DFT results

Ir(cyclo[CCHCHCHCH])(CO)2 adsorbed on Ir(100) by rev-vdW-DF2 (remark: an adsorbate's ring lies on the surface, and has nearly left its metal) -> shortest iridium-iridium bond from adsorbate to surface 2.63 Å, closest C(ads)–Ir(surf) contact 2.02 Å, longest Ir-C bond length in the adsorbate 2.15 Å, r$_{max}$(C–C), adsorbate-internal bonds 1.52 Å, longest C-O bond length in the adsorbate 1.18 Å